Crystal & System & Method & Shortest C-Ag bond length between adsorbate and surface [angstrom] \\
\hline
CO adsorbed on the clean Ag(111) surface & coverage 0.87 per nm², intact & RPBE & 2.20 \\